According to r²SCAN+rVV10, an individual Mo atom on the (100) surface of Ir has a d_min(adatom–Ir) at the lowest-energy adsorption site of 2.45 Å, a height above the topmost atom of the clean surface at the most stable adsorption site of 1.59 Å, a Bader charge q in the most favorable site of 0.89 e and an abs(m_s) of the adatom from Hirshfeld partitioning, lowest-energy adsorption site of 0.00 μ_B.